First-principles data

Compound & Symmetry & Method & Theoretical band gap E$_g$ [eV] \\
\hline
La$_2$N$_3$OY$_2$ & Pm, #6 & DFT (PBEsol) & 0.00 \\